First-principles data

Calculations on Cd-site Ag (site 3 of 4) in trigonal Cd4 Mg1 Te6 Zn1 [No. 156] (1 in every 12 substituted) with GGA-PBEsol (remark: doubtful) yield a total spin moment per cell of 0.283 μ_B and a max. atomic spin moment ms of 0.033 μ_B.